Computed values

## BaAu5 (F-43m)
r2SCAN results
formation energy: -0.41 eV/atom

## CsLiCuAgBr4 (C2)
PBEsol results
hole mass (harmonic mean over directions): 1.046 m_e
highest zone-centre vibration of the computed cell: 314.0 cm⁻¹
energy of mixing from CsLiCu2Br4 and CsLiAg2Br4 in the I222 structure: 1.341 meV/atom

## ZrTi2AgN (P4/mmm, No. 123)
r2SCAN+D3(BJ)+SOC results
density of states within about 0.2 eV of the Fermi level: 0.786 states/eV per atom

## FrK2F3 (P-3m1, No. 164), ε_[0001] = +2.4%, uniaxial
r2SCAN results
lattice constant a: 3.940 Å
lattice constant c: 9.922 Å
density: 4.458 g/cm³
mean distance to the nearest neighbour: 2.768 Å
shortest distance from F to its first shell of neighbours: 2.717 Å
longest distance from F to its first shell of neighbours: 3.020 Å

## CuC2N3 (Cmcm, No. 63), -1% (001) biaxial strain
rVV10 results
remark: doubtful: two programs disagree under rVV10
lowest optical phonon at the zone centre (negative if imaginary): 10.29 cm⁻¹

## HfS (I4_1md, No. 109)
BLYP results
volume: 18.1 Å³/atom

## rock-salt GaN, ε_[001] = +1%, uniaxial
r2SCAN results
energy relative to the unstrained cell: 0.725 meV/atom
uniaxial stress, positive in tension: 2.464 GPa

## In2Al5As4P3 (R3m), +1% biaxial strain in the (0001) plane
r2SCAN results
energy relative to the unstrained cell: 2.364 meV/atom
mean in-plane stress, positive in tension: 1.601 GPa

## LaHfGe (Fmmm, No. 69)
MACE-MPA-0 (machine-learned potential) results
highest zone-centre vibration of the computed cell: 144.3 cm⁻¹

## GeSi5 (Imm2, No. 44), cell parameters taken from SnSi5
HSE06 results
calculated smallest direct gap: 1.802 eV

## Rb2NbSeBr3F2 (Fmm2, No. 42)
r2SCAN+D3(BJ)-ATM results
remark: doubtful
hole mass (harmonic mean over directions): 1.326 m_e

## KSe (P6_3/mmc, No. 194)
PBEsol results
remark: doubtful
static dielectric constant: 7.4